DFT results

compound, space group, case, method, quadrupole coupling constant C_Q(²⁷Al) [MHz], asymmetry parameter η, site spin magnetisation (Voronoi-cell integration) [electrons], integrated s spin density inside the atomic PAW sphere [electrons], atomic p spin population ρ_p (PAW sphere) [electrons], N_d↑ − N_d↓ in the atom's PAW sphere [electrons]
α-Al2O3, R-3c, "C on O's site next to Cl on O's site, charge 0, spin 1/2, about C1 symmetry, nucleus: Al with 5 O at 1.86 to 2.08 Å and 1 C at 1.90 Å, 1.9 Å from the atom with the most spin", HSE06, -15.3, 0.27, 0.018, -0.002, 0.002, 0.006